{"formula": "cubic NbZr3C4", "sg": "No. 221", "xc": "PBEsol+DMFT at 600 K with a fixed double counting, paramagnetic", "paramagnet's gap by DMFT [eV]": 0.0, "mass enhancement by DMFT": 1.00, "electronic heat capacity coefficient γ by DMFT, per formula unit [mJ/(mol K²)]": 4.6, "instantaneous local moment by DMFT [μB]": 1.648, "lasting local moment by DMFT [μB]": 0.00}